Simulation summary

monoclinic hafnia, complex formed by Zr on the Hf site and W on the Hf site, charge +1, spin 1/2, about C1 symmetry, nucleus: Zr with 7 O at 2.04 to 2.29 Å, part of the defect, 3.45 Å from the atom with the most spin by HSE06 -> net unpaired spin inside the atomic Voronoi polyhedron 0.001 electrons, d-orbital spin population in the atom's PAW sphere 0.001 electrons
4H-silicon carbide, complex formed by Mg on the Si site and B on the Si site, 4H polytype, charge +1, spin 1, on the quasi-cubic site of Si and the quasi-cubic site of Si, about C1 symmetry, nucleus: Si with 4 C at 1.87 to 1.90 Å, 1.87 Å from the atom with the most spin by DD-PBE0 on HSE06 geometries -> net unpaired spin inside the atomic Voronoi polyhedron 0.009 electrons
diamond cubic silicon, complex formed by In at a substitutional site and Au at a substitutional site, charge 0, spin 1, about C3v symmetry, nucleus: Si with 4 Si at 2.35 to 2.36 Å, 5.72 Å from the atom with the most spin, mean of 3 alike by r2SCAN on HSE06 geometries (remark: the ground state is unsure) -> net unpaired spin inside the atomic Voronoi polyhedron 0.021 electrons
hexagonal lanthana, complex formed by a missing O atom and F on the O site, charge -3, spin 1, on the O site with 6 La at a mean 2.73 Å and the O site with 4 La at a mean 2.39 Å, about C1 symmetry, nucleus: La with 5 O at 2.36 to 3.12 Å and 1 F at 2.94 Å, 3.84 Å from the atom with the most spin by DD-PBE0 on HSE06 geometries (remark: the ground state is unsure) -> net unpaired spin inside the atomic Voronoi polyhedron 0.237 electrons